Computed values

compound	symmetry	case	method	result
Zn3BeTe4	Pmn21	-	r²SCAN+rVV10	volumetric mass density 5.59 g/cm³; E_compound − E_competing phases 10 meV/atom; cohesive energy (E_coh) 2.87 eV atom⁻¹
LiCuSiS3	Cc	-	r²SCAN+rVV10	volumetric mass density 2.99 g/cm³; E_compound − E_competing phases 11 meV/atom; cohesive energy (E_coh) 4.17 eV atom⁻¹
ReW₃Zr₂	R3̄m	(011̄5) facet	DFT (r2SCAN)	surface formation energy 3.17 J/m^2
AlInSeS	Ima2	-	DFT (r2SCAN)	magnetic moment 0.00 μ_B/atom
Ta₄Mg₅O₁₅	P1	-	DFT (r2SCAN)	E_form -3.07 eV atom⁻¹
Hf3SnO2(AsO4)4	Cm	-	DFT (r2SCAN)	V/N 13.9 Å³ per atom
Be2SeS	P63mc	-	hybrid DFT (HSE06)	E_form -1.04 eV atom⁻¹
MnFe5Al2	P-4m2	(201) surface	DFT (r2SCAN)	surface formation energy 2.02 J/m^2
LaSr₃AsTe₂Se	R3m	-	r²SCAN+rVV10	bulk modulus K 45 GPa
CdMgSrP₂	C2/m	(111) facet	DFT (PBEsol)	ionisation energy 3.89 eV
GaCo₂Dy	Pmma	-	DFT (r2SCAN)	E_form -0.36 eV atom⁻¹
Mn3FeNiBi2	Ima2	-	DFT (r2SCAN)	V/N 18.7 Å³ per atom